DFT results

- α-cristobalite SiO2(101) with 4.9 single silanols per nm², reaction O-SiMe2Cl* + H2O → O-SiMe2(OH)* + HCl (co-reactant's ligand exchange; following O-H* + SiMe2Cl2 → O-SiMe2Cl* + HCl; the grafted Si is bonded to one O of the surface), 1.63 nm² cell: transition-state theory on HSE06-D3(BJ)//r2SCAN+rVV10 (remark: r2SCAN+rVV10 missed its lab check on barriers; a higher saddle may lie on the way) log10 of the reaction rate per free site (s⁻¹) from the gas phase at 1 Torr and 100 °C -5.7, log10 of the reaction rate per free site (s⁻¹) from the gas phase at 1 Torr and 200 °C -4.3, log10 of the reaction rate per free site (s⁻¹) from the gas phase at 1 Torr and 300 °C -3.5, log10 of the reaction rate per free site (s⁻¹) from the gas phase at 1 Torr and 400 °C -2.9, lg(k/s⁻¹) for passage over the barrier from the adsorbed state at 100 °C -4.1, lg(k/s⁻¹) for passage over the barrier from the adsorbed state at 200 °C -1.0